DFT results

formula  space group  method  plasma energy of the free electrons [eV]
MgPd2Sn2  P-4m2  r²SCAN, from the optical spectrum  6.18
magnesium silver antimonide  F-43m  r²SCAN, from the optical spectrum  2.48
T2-Ta5SiB2  -  r²SCAN, from the optical spectrum  3.59
NbTaKO5  Amm2  r²SCAN+rVV10, from the optical spectrum  3.79